Crystal & Symmetry & Functional & VB1–VB2 splitting [eV] \\
\hline
Cs2SiTe2Se & #12 & r²SCAN+rVV10 & 0.00 \\
Rb2PbHgF6 & Fm-3m & DFT-r2SCAN & 1.49 \\
K2MgCdAs2 & #115 & r²SCAN+rVV10 & 0.00 \\
Cs4H2ClF & #74 & r²SCAN+rVV10 & 0.00 \\